First-principles data

r²SCAN+U predicts that PbVO3 (Pnma) has a modulus of rigidity of 22 GPa and an E-modulus of 54 GPa.

r²SCAN+rVV10 predicts that ZnPt2Te2 (R-3m) has a modulus of rigidity of 35 GPa and an E-modulus of 92 GPa.

r²SCAN+rVV10 predicts that trigonal NaAgGaAlO4 (P3m1) has a modulus of rigidity of 60 GPa and an E-modulus of 160 GPa.

r²SCAN+rVV10 predicts that orthorhombic Rb2BaSnTe4 (rubidium barium tin telluride) (P21212) has a modulus of rigidity of 7 GPa and an E-modulus of 17 GPa.

r²SCAN predicts that monoclinic Na-Ga-Al-Sn compound Na2GaAlSn4 (P21) has a modulus of rigidity of 26 GPa and an E-modulus of 64 GPa.

r²SCAN+rVV10 predicts that ZnBe3Te4 (P-43m) has a modulus of rigidity of 37 GPa and an E-modulus of 91 GPa.

r²SCAN gives Al3B8 (Fmmm) a modulus of rigidity of 124 GPa and an E-modulus of 304 GPa.

r²SCAN predicts that tetragonal ScNb3Tc2Ru2H (P4/mmm) has a modulus of rigidity of 100 GPa and an E-modulus of 261 GPa.

r²SCAN gives cubic ScMn3Co4Sb4 (scandium manganese cobalt antimonide) (P-43m) a modulus of rigidity of 62 GPa and an E-modulus of 153 GPa.

r²SCAN predicts that monoclinic Ti8C3N4 (C2/m) has a modulus of rigidity of 182 GPa and an E-modulus of 441 GPa.

r²SCAN gives L12 CrNi3 a modulus of rigidity of 92 GPa and an E-modulus of 238 GPa.

r²SCAN gives ZnB4Se3 (P-43m) a modulus of rigidity of 82 GPa and an E-modulus of 186 GPa.

r²SCAN predicts that NaSc4B4O2N (P-3m1) has a modulus of rigidity of 132 GPa and an E-modulus of 311 GPa.

r²SCAN+U gives brownmillerite-type Sr2Fe2O5 (Ima2) a modulus of rigidity of 57 GPa and an E-modulus of 149 GPa.

r²SCAN+rVV10 gives tetragonal Zn2GeP2Te (I-4m2) a modulus of rigidity of 39 GPa and an E-modulus of 100 GPa.

r²SCAN gives Ba4Ga6O12Te (I-43m) a modulus of rigidity of 30 GPa and an E-modulus of 79 GPa.